We ran r²SCAN+D4 on BiCdPSi (space group I2$_{1}$2$_{1}$2$_{1}$, orthorhombic) and found that its volume is 26 Å³ per atom. We ran DFT (LDA) on As$_{2}$Ge$_{2}$Te$_{5}$ (space group P$\bar{3}$m1, trigonal) and found that its volume is 26 Å³ per atom.